Computed values

| Compound | Space group | Case | Theory | Result | experiment |
|---|---|---|---|---|---|
| IrMo3Ta4 | Pmmm, #47 | (001) in-plane biaxial strain of +0.8% | r2SCAN | a-axis lattice constant 3.252 Å; unit-cell parameter b 4.563 Å; cell parameter along the c axis 8.960 Å; mass per unit volume 15.04 g cm⁻³; avg. NN distance r_NN 2.756 Å; d_min(Ta–first shell) 2.730 Å | - |
| CTe2 | Pbcn | - | HSE06+D3 | a-axis lattice constant 6.621 Å; unit-cell parameter b 8.574 Å; cell parameter along the c axis 8.172 Å; mass per unit volume 3.826 g cm⁻³; avg. NN distance r_NN 1.895 Å; d_min(C–first shell) 1.895 Å | - |
| triiron carbide | P6322, #182 | - | PBEsol | a-axis lattice constant 4.581 Å; cell parameter along the c axis 4.256 Å; mass per unit volume 7.708 g cm⁻³; avg. NN distance r_NN 1.889 Å; d_min(Fe–first shell) 1.889 Å; d_max from Fe to its first coordination shell 1.889 Å | a = 4.77, c = 4.35 Å (ε); Fe3C (cohenite, Pnma): density 7.68 g/cm³ (calculated from X-ray cell) |
| 2H-indium(III) arsenide | - | +1% axial strain in the [0001] direction | r2SCAN | a-axis lattice constant 4.302 Å; cell parameter along the c axis 7.154 Å; mass per unit volume 5.496 g cm⁻³; avg. NN distance r_NN 2.646 Å; d_min(As–first shell) 2.646 Å; d_max from As to its first coordination shell 2.666 Å | unstrained InAs (cubic, F-43m): density 5.667 g/cm³ (300 K); unstrained InAs (wurtzite, P63mc): a = 4.274 Å |
| Fe2NbBa3S9 | P-3m1, #164 | at 2 GPa | r2SCAN | a-axis lattice constant 6.720 Å; cell parameter along the c axis 8.289 Å; mass per unit volume 4.636 g cm⁻³; avg. NN distance r_NN 2.570 Å; d_min(Fe–first shell) 2.329 Å; d_max from Fe to its first coordination shell 2.401 Å | - |
| Al3Co6Y2B | P-6m2, #187 | -2% axial strain in the [0001] direction | PBEsol | a-axis lattice constant 5.209 Å; cell parameter along the c axis 6.820 Å; mass per unit volume 6.458 g cm⁻³; avg. NN distance r_NN 2.307 Å; d_min(B–first shell) 2.094 Å; d_max from B to its first coordination shell 2.094 Å | - |
| NiZrAs | Cmcm, #63 | (001) in-plane biaxial strain of +0.8% | r2SCAN+D3(BJ) | a-axis lattice constant 3.643 Å; unit-cell parameter b 14.13 Å; cell parameter along the c axis 3.891 Å; mass per unit volume 7.456 g cm⁻³; avg. NN distance r_NN 2.404 Å; d_min(As–first shell) 2.228 Å | - |
| Ga3Se2S | P3m1, #156 | (0001) in-plane biaxial strain of +0.75% | HSE06+D3 | a-axis lattice constant 3.731 Å; avg. NN distance r_NN 2.421 Å; d_min(Ga–first shell) 2.371 Å; d_max from Ga to its first coordination shell 2.454 Å | - |